Computed values

formula  space group  system  method  remark  result
AgAlSiTe$_{2}$Se$_{2}$  C2  -  PET-OMAD-S (machine-learned potential)  -  volume 26.7 Å³/atom
ordered Hf$_{0.5}$Ti$_{1.5}$P  I4mm  -  BLYP  -  energy of formation -0.95 eV/atom
Ti$_{4}$GaGe  P$\bar{6}$m2  cell parameters taken from Ti$_{4}$GaSn  DFT-HSE06  doubtful: the k-mesh, or the interpolation on it, may be too coarse  density of states within about 0.2 eV of the Fermi level 0.597 states/eV per atom
ScGaAl$_{2}$N$_{4}$  Pmm2  -  PET-OMat-S (machine-learned potential)  -  shear modulus (Hill average) 79.65 GPa; Young's modulus (Hill average) 206.2 GPa; Poisson's ratio (Hill average) 0.295; longitudinal speed of sound in a polycrystal 8.347 km/s; transverse speed of sound in a polycrystal 4.503 km/s; elastic Debye temperature 656.0 K
ZnIn2SiN4  I-42m  -  r2SCAN+D3(BJ)  -  calculated band gap 1.33 eV
Ba$_{2}$NiSi$_{3}$  Pmm2  -  MS-PBEl  -  density of states within about 0.2 eV of the Fermi level 0.530 states/eV per atom
SrNiGeZn$_{2}$  Cmcm  -  DFT-HSE06  -  volume 19.2 Å³/atom
B$_{3}$N$_{2}$As  I$\bar{4}$m2  uniaxially strained by +2.25% along [110], zero transverse strain  DFT-r2SCAN  -  calculated smallest direct gap 1.405 eV